Simulation summary

- Au5ZnSb [No. 123]: HSE06 theoretical band gap 0.00 eV
- Li2TlAsS4 [No. 121]: r2SCAN effective mass of holes in the a–b plane 0.54 m₀, hole effective mass along [001] 1.9 m₀